polar-face SiO2/4H-SiC structure with one C atom near the interface replaced by O, 6.2 Å into the 4H-SiC from interface 2, the C face, (000-1), of 4H-SiC against SiO2, at a site bonded to 4 Si by TASK (remark: one site in one model; the same calculation in HSE06 missed its lab check) -> Fermi level above the 4H-SiC VBM at which charge states +2 and +1 have equal formation energy 1.99 eV, Fermi level above the 4H-SiC VBM at which charge states +1 and 0 have equal formation energy 2.25 eV